Computed values

As2 Ga2 N1 Sb1 in Imm2 | r²SCAN | density of states within about 0.2 eV of the Fermi level: 0.288 states/eV per atom